Simulation summary

crystal  space group  system  theory  result
Ca2HfTiO6  P21/c  Sb on Ti's site  the study of a defect in HSE06 (with r2SCAN's lattice and size correction)  Sb's donor level below the conduction-band bottom, by HSE06 0.32 eV; defect's deepest level by HSE06, from the nearer band edge 0.32 eV
TiScYCaO6  No. 7  point defect Sb_Ti  the study of a defect in HSE06 (with r2SCAN's lattice and size correction)  Sb's donor level below the conduction-band bottom, by HSE06 0.57 eV; defect's acceptor level by HSE06, above the valence-band top 4.81 eV; defect's deepest level by HSE06, from the nearer band edge 0.57 eV